Sb4SeTe5 (space group P2/m), ultrathin sheet, 1L
functional: PET-OMat-S+D3(BJ) (machine-learned potential)
ΔH_f: -0.1 eV atom⁻¹

SnFe8Ti4C3 (space group Pm-3m)
functional: LDA
ΔH_f: 0.2 eV atom⁻¹

ScGeBiTe4 (space group R3m), sheet, 1 layer
functional: LDA
ΔH_f: -0.5 eV atom⁻¹

SnSiO4 (space group C2)
functional: RPBE+D3
ΔH_f: -2.0 eV atom⁻¹

Si12C10SnGe (space group Amm2)
functional: PBEsol
ΔH_f: 0.0 eV atom⁻¹

Pt4GeSi3 (space group Pm)
functional: PET-OMat-S (machine-learned potential)
ΔH_f: -0.6 eV atom⁻¹

indium(I) chloride (space group Cmcm)
functional: LDA
remark: doubtful: it includes the strain energy of another functional's geometry
ΔH_f: -0.9 eV atom⁻¹
observed: InCl (P213): formation enthalpy = -186.2 kJ/mol (298.15 K)

PtRh (space group R-3m)
functional: PBE
ΔH_f: 0.0 eV atom⁻¹

Mg3SeTe2 (space group C2/m)
functional: r2SCAN
ΔH_f: -1.1 eV atom⁻¹

Sn3TiS4Te4 (space group C2/m)
functional: PET-OMAD-S (machine-learned potential)
ΔH_f: -0.4 eV atom⁻¹

Ge5Si7 (space group Cm)
functional: LDA
ΔH_f: 0.0 eV atom⁻¹

cadmium metavanadate (space group C2/m)
functional: PBEsol
ΔH_f: -2.2 eV atom⁻¹